DFT results

Within transition-state theory on r2SCAN+rVV10, the reaction SiH3Cl(g) → SiH3* + Cl* (dissociative adsorption) at the two atoms of one dimer (bare Si and bare Si) on Si(001)-(2×1):H surface, apart from the reacting sites (2.36 nm² surface cell) (remark: this method missed its lab check on barriers) is found to have a log10 of the rate constant of crossing the barrier in s⁻¹ (from the adsorbed state, 800 °C) of 11.7 and a log10 of the rate constant of crossing the barrier in s⁻¹ (from the adsorbed state, 1000 °C) of 11.8.